First-principles data

MgCp2 adsorbed on GaN(0001), with NH2 on three in four of the top Ga atoms and NH3 on the rest (coverage 0.95 per nm², intact) was studied in r2SCAN+rVV10 (remark: the slab has an unscreened polarization field), where its net Bader charge on the adsorbate equals -0.02 e and its vacuum level shift on adsorption equals 0.04 eV. Within DD-PBE0 on HSE06 geometries, Zn-site Pd (Pd_Zn) in wurtzite zinc(II) oxide (P6_3mc, no. 186) (charge +2, spin 1, about C3v symmetry, nucleus: Zn with 4 O at 1.92 to 2.06 Å, 3.02 Å from the atom with the most spin, mean of 3 alike) is found to have a quadrupole coupling eQVzz/h of ⁶⁷Zn of 29.9 MHz and a net spin on the atom (in its Voronoi cell) of -0.001 electrons. The etch step CH3Cl(g) → CH3 (on 1 O) + Cl (on 3 Y) (CH3Cl breaking its C-Cl bond) on bare bixbyite Y2O3(111) (1.94 nm² cell) was studied in RPBE//r2SCAN+rVV10 (remark: not checked against measurements; a lower path may exist), where its activation barrier (from the adsorbed state) equals 1.46 eV, its transition-state energy (relative to the separated reactants) equals 1.21 eV and its reverse barrier equals 3.41 eV. rearranged bare monoclinic ZrO2(001) after replacement of 2.8 O/nm² with 2 Cl each (1.07 nm² surface cell) was studied in r2SCAN+rVV10 (remark: a rebuilt layer, which a real surface needn't reach), where its shift of the vacuum level from the unmodified surface (against the potential deep in the slab) equals 0.29 eV. Ni-site Ta at the [1-10] symmetric tilt Σ3 (112) grain boundary in CsCl-type NiAl (A = 0.80 nm² per solute) was studied in r2SCAN meta-GGA (remark: not checked against measurements), where its segregation energy from a substitutional site in bulk NiAl (negative if bound) (most stable site) equals -0.85 eV. Within HISS, a regular Si-Si bond with added H and F near the interface of Si4O5N2 on Si(001) (z = 1.0 Å into Si, with z = 0 at interface 1) (remark: one site in one model; the same calculation in HSE06 missed its lab check) is found to have a transition level above valence band of Si (+2/0) of 0.17 eV. Within PBE0-D3(BJ)/SMD//B3LYP-D4, the wet-chemical oxidation of the silicon–germanium bond in SiF3–Ge(SiH3)3 (SiGe cluster model) by aqueous peracetic acid (with 3 extra water molecules treated explicitly, 1 mol L⁻¹ etchant, oxidation via a multistep mechanism) (remark: this method missed its lab check) is found to have a Gibbs energy of the reactant complex relative to the separated reactants (25 °C) of 30.4 kJ/mol, a Gibbs energy of the first transition state relative to the separated reactants (Si-O forms and H transfer, 25 °C) of 32.5 kJ/mol, a Gibbs energy of the first intermediate relative to the separated reactants (adduct, 25 °C) of 21.5 kJ/mol, a Gibbs energy of the second transition state relative to the separated reactants (Si-O forms, 25 °C) of 46.2 kJ/mol, a Gibbs energy of the second intermediate relative to the separated reactants (adduct, 25 °C) of 20.4 kJ/mol and a Gibbs energy of the third transition state relative to the separated reactants (Ge-O forms, Si-Ge breaks and O-O breaks, 25 °C) of 33.4 kJ/mol. Within r2SCAN meta-GGA, boron nitride (BN) (P6_3mc, no. 186) (B4 structure, fully relaxed (pure) shear in the (0001)[2-1-10] system) is found to have a strain normal to the plane (at 21% shear strain) of 1.1 %, a strain normal to the plane (at 24.5% shear strain) of 1.5 %, a strain normal to the plane (at 28% shear strain) of 2.4 % and a strain normal to the plane (at 28.4% shear strain) of 2.7 %. Nb diffusion via vacancies in moly disilicide (MoSi2) (I4/mmm, no. 139) (substituting for Mo, as a complex with a vacant Mo site) was studied in PBEsol on r2SCAN geometries (remark: not checked against measurements; a structure wasn't relaxed in its final electronic state; an upper bound; activation energies built on it missed their lab check), where its migration barrier (within the (001) plane) equals 6.24 eV, its upper bound on the migration barrier (in all three dimensions) equals 9.30 eV and its top of the highest hop in which the guest moves (above the lowest guest-vacancy pair) equals 5.50 eV. the reaction Rh(EtCp)(cod)* → Rh(cyclo[CCH2CH2CHCHCH2CH2CH])(EtCp)* + H* on Rh(211) precovered with 7.3 CO per nm² (1.78 nm² cell, cod: 1,5-cyclooctadiene) was studied in harmonic transition-state theory on RPBE//rev-vdW-DF2 (remark: may be too fast, as any rise to the separated fragments isn't counted), where its log10 of the reaction probability per collision from the gas (300 °C, if the layer doesn't block it) equals -28.7. An O atom (neighbours Ga at 1.89 Å (which has 4 O), Zn at 1.99 Å (4 O), Zn at 2.00 Å (4 O), Zn at 2.05 Å (4 O); 3.89 Å from the defect) at an O vacancy holding one H (charge +1; as H on metal; the missing O was bonded to 1 Ga and 3 Zn; nearest metals Ga at 1.8 Å, Zn at 2.3 Å, Zn at 2.4 Å, Zn at 2.5 Å and Zn at 3.6 Å) in a-GaZnO (Ga:Zn = 1:2) was studied in LAK ΔSCF on r2SCAN geometries (remark: not checked against measurements; a learned potential made the glass; without the cell's charged background, about 0.2 eV higher per unit of positive charge), where its core-level O 1s binding-energy shift (relative to its element's mean in the defect-free film) equals -0.11 eV. Sb migration by the vacancy mechanism in CuAl2 (I4/mcm) (on Al's site, paired with a vacancy of Al, rich limits set by the pure elements or spontaneous vacancies, ignoring other compounds) was studied in r2SCAN meta-GGA (remark: this method missed its lab check; an upper bound; diffusion in real samples may be far faster), where its activation energy of diffusion with equilibrium vacancies (Cu-rich) equals 1.55 eV and its activation energy of diffusion with equilibrium vacancies (Al-rich) equals 1.79 eV. tetragonal SrTiO3(001) with TiO2 termination, initially bare, after uptake of 2.5 HF/nm² (1.21 nm² surface cell) was studied in r2SCAN+rVV10 (remark: a rebuilt layer, which a real surface needn't reach), where its highest occupied level of the slab's upper half (relative to vacuum) equals -6.82 eV and its lowest unoccupied level of the slab's upper half (relative to vacuum) equals -4.46 eV. S diffusion along the coincidence interface of Cu(111) with Ta-terminated trigonal Ta2N(0001) (commensurate 13:9 interface supercell, rotated 13.9°, Ta2N strained -1.2%/-1.2%) was studied in r2SCAN meta-GGA (remark: this method missed its lab check; an idealized interface), where its activation energy including any defect formation (along [-101]) equals 1.71 eV, its activation energy including any defect formation (along [1-21]) equals 1.71 eV, its activation energy in the easiest direction minus the bulk's equals 0.24 eV and its activation energy in the easiest direction minus the bulk's, plus the segregation energy equals -0.89 eV. Within r2SCAN on HSE06 geometries, La-site Mn (Mn_La) in hexagonal lanthanum(III) oxide (P-3m1, no. 164) (charge +1, spin 3/2, about Cs symmetry, nucleus: La with 7 O at 2.35 to 2.71 Å, 4.02 Å from the atom with the most spin, mean of 2 alike) (remark: this charge is never the stable one) is found to have a net spin on the atom (in its Voronoi cell) of 0.007 electrons. Within DFT (PBEsol), the band of the skeletal bend at CH bonded to two C and Hf (mixed with the skeletal bend at Hf bonded to five C and three N; bend of CH bonded to two C and Hf; the higher in wavenumber of 2 such; 2 modes per cell) at the reacting site after the step N-H* + HfCp(NMe2)3 → N-Hf(C5H5)(NMe2)2* + HNMe2 on β-Si3N4(0001) with 6.0 NH2 and 6.0 NH per nm² (1.5 nm² cell) (remark: not checked against measurements; the product may have lower forms; rough, from few k-points) is found to have an infrared intensity (per cell, summed over both in-plane directions) of 2.1 km/mol. Within HSE06 hybrid DFT, Ga on As's site next to N on As's site in zinc-blende GaAs (F-43m) (charge +1, spin 1/2, about C1 symmetry, nucleus: As with 4 Ga at 2.44 to 2.46 Å, 4.06 Å from the atom with the most spin) is found to have a net spin on the atom (in its Voronoi cell) of 0.034 electrons, a net s spin on the atom (in its PAW sphere) of 0.001 electrons and a net p spin on the atom (in its PAW sphere) of 0.019 electrons. Within r2SCAN + transition-state theory with a kT/h prefactor, an N dangling bond (backed by three Ga) near the interface of SiO2 on the polar faces of Al0.25Ga0.75N (0.9 Å into the Al0.25Ga0.75N from interface 2, the N face, (000-1), of Al0.25Ga0.75N against SiO2, total charge 0, reaction: N-H → bare N + H on a nearby anion) (remark: one path at one site in one model; not checked against measurements) is found to have a log10 of the zero-point-corrected forward rate per second (at 125 °C) of 0.5, a log10 of the zero-point-corrected forward rate per second (at 400 °C) of 5.8, a log10 of the zero-point-corrected reverse rate per second (at 125 °C) of 10.3 and a log10 of the zero-point-corrected reverse rate per second (at 400 °C) of 11.6. Within PBE0-D3(BJ)/SMD//B3LYP-D4, H2O2-mediated cleavage of the Ge–N bond in aqueous solution (O–O bond preserved, oxidised germanium nitride surface modelled as a GeF3-NH2 cluster) (plus 3 explicit H2O, etchant conc. 1 M, proceeding associatively) (remark: this method missed its lab check; no saddle was found, so a constrained structure stands in for it) is found to have a Gibbs energy of the first transition state relative to the separated reactants (Ge-O forms, 25 °C) of 30.3 kJ/mol. Within r2SCAN with a full core hole, an O atom (of a hydroxyl; neighbours In at 2.26 Å (which has 6 O), In at 2.28 Å (7 O), In at 2.39 Å (6 O), In at 2.54 Å (6 O); H at 0.981 Å; 0.98 Å from the defect) at interstitial H (charge +1; as a hydroxyl; nearest metals In at 2.6 Å, In at 2.7 Å, In at 2.7 Å, Ga at 2.8 Å and In at 3.0 Å) in amorphous In-Ga-Zn oxide (In:Ga:Zn = 3:2:1) (1 eV broadening, energy scale calibrated to ZnO's measured peak) (remark: such values missed their lab check; a learned potential made the glass) is found to have an onset of the O K-edge absorption (where the cross-section reaches 0.25 Mb) of 533.46 eV, a centroid of the O K-edge absorption (over 528 to 548 eV) of 539.14 eV, a peak energy of the O K-edge absorption (1st of 3 peaks) of 536.3 eV, a peak energy of the O K-edge absorption (2nd of 3 peaks) of 539.6 eV and a peak energy of the O K-edge absorption (3rd of 3 peaks) of 545.6 eV. wurtzite ZnO with 4 Be for Zn in 16 formula units (one quasi-random cell, stress-free, space group P1) was studied in r2SCAN+rVV10 (remark: not checked against measurements; the wurtzite cell's phonons weren't tested), where its mean bond length of Zn equals 1.962 Å, its effective coordination number of Zn equals 4, its mean bond length of Be equals 1.685 Å and its effective coordination number of Be equals 4. An interstitial H atom (H_i) in 2H-tungsten disulphide (M_tot = 1 μ_B at q = 0, M_tot = 0 μ_B at q = -1) was studied in r2SCAN meta-GGA (remark: such values missed their lab check), where its relaxation energy (charge 0, from the geometry of charge -1) equals 0.09 eV, its Huang Rhys factor (charge 0, from the geometry of charge -1) equals 4.0, its effective phonon energy (charge 0, along the 0/-1 configuration coordinate) equals 23 meV, its relaxation energy (charge -1, from the geometry of charge 0) equals 0.10 eV, its Huang Rhys factor (charge -1, from the geometry of charge 0) equals 4.0 and its effective phonon energy (charge -1, along the 0/-1 configuration coordinate) equals 25 meV. the gas-phase formation of Ta(OH)3Br2 and HBr from Ta(OH)2Br3 and H2O by protonolysis was studied in CCSD(T)//ωB97X-D3(BJ) (remark: the same calculation in ωB97M-V missed its lab check on activation energies; a lower saddle may exist; its basis overbinds saddles with such heavy atoms, so the barrier is probably too low), where its transition-state enthalpy at 298 K (relative to the separated reactants, singlet path, step 2 of 2) equals -7.8 kJ/mol. An ordered monolayer of the thiol C4H10S (R-SH → RS* + ½ H2, R = butyl) on tetragonal W2N of β-Mo2N type, bare (001) surface was studied in BEEF-vdW on rev-vdW-DF2 geometries (remark: this kind of calculation missed its lab check), where its packing density with the lowest energy per molecule (out of 3.64 and 5.46) equals 3.64 molecules/nm². Within HSE06 hybrid DFT, a C dangling bond (backed by three Si, a C adatom over a second-layer C) with added NH2 near the interface of SiO2 on the polar faces of 4H-SiC (0.4 Å into a-SiO2 from interface 1, SiO2/4H-SiC(0001) (Si face)) (remark: one site in one model; the passivant also bonds to other atoms; the defect moves or rebonds away from this site) is found to have a net spin moment (charge state +1) of 1 μB and a largest Hirshfeld spin of one atom, on C (charge state +1) of 0.65 μB. a parallel bilayer of H-WTe2 on GaS in AbbA CaC stacking (sites lettered from the bottom, anions in capitals, strained to a common lattice) was studied in optB86b-vdW (remark: not checked against measurements; sensitive to the choice of valence shells), where its energy relative to AbbA BcB stacking equals -14.12 meV per unit cell and its interlayer spacing between the facing atomic planes equals 3.278 Å. the reactant complex of the gas-phase protolysis Al(CH3CH(CH3)O)(CH3)2 + N2H4 → Al(CH3CH(CH3)O)(NH2NH)(CH3) + CH4 (spin singlet) was studied in ωB97M-V//ωB97X-D3(BJ) (remark: not checked against measurements), where its enthalpy at 298 K relative to the separated reactants equals -108.2 kJ/mol. Within PBE0-D3(BJ) on r2SCAN+rVV10 geometries, the reaction Si-O + HCl → Si-Cl + H-O of one molecule with one Si-O bond in MgSiO3 in non-crystalline form (one reaction site chosen for a low transition state: 1.63 Å bond, attacked Si 4-fold coordinated by O, leaving O linked to 1 Si and 2 Mg, making angles of 113° and 127° with the bond) (remark: the same calculation in r2SCAN+rVV10 missed its lab check on reaction energies; a learned potential made the glass; other bonds change too; the search is unsure in glasses with a metal; the molecule falls apart with no barrier; the attacked bond doesn't fully break) is found to have a reaction energy (from the free gas and the empty glass, negative if favourable) of 0.12 eV. Within DD-r2SCAN, Se on P's site next to a vacancy of In in zinc-blende InP (F-43m) (in its lowest form at each charge) is found to have a relaxation volume (charge -2, Fermi level at the valence band top) of -14.9 Å³, a relaxation volume (charge -2, Fermi level at the conduction band bottom) of -43.0 Å³, a slope of the formation energy with tensile biaxial strain in the (001) plane (charge -2, Fermi level at the valence band top) of 60 meV/% and a slope of the formation energy with tensile strain under uniaxial stress along [110] (charge -2, Fermi level at the valence band top) of 30 meV/%. Within DD-r2SCAN, B-site Be paired with B-site Si (Be_B–Si_B) in zinc-blende boron monoarsenide (lowest-energy structure taken separately for each charge) (remark: not checked against measurements) is found to have a lowest principal value of the elastic dipole (positive if it expands the crystal) (charge 0) of 16.2 eV, a middle principal value of the elastic dipole (positive if it expands the crystal) (charge 0) of 17.6 eV and a highest principal value of the elastic dipole (positive if it expands the crystal) (charge 0) of 17.8 eV. Within DD-r2SCAN, Hf-site Sr paired with an O vacancy (Sr_Hf–V_O) in hafnium zirconate (HfZrO4) (Pc, no. 7) (ordered alloy, lowest-energy configuration for each charge state) (remark: not checked against measurements) is found to have a transition level above valence band (0/-1) of 4.57 eV, a pressure coefficient of the transition level's height above the valence band (0/-1) of 4 meV/GPa and a pressure coefficient of the transition level's depth below the conduction band (0/-1) of 10 meV/GPa. an interstitial Mo atom in OSG (SiCOH) with two methyl groups per three Si atoms (net charge +1, mean of the cells) was studied in PBEsol on r2SCAN geometries (remark: not checked against measurements; the glass is a bond-switching model; a lower path may be missing), where its barrier to migrate 10 Å from its lowest site equals 1.56 eV.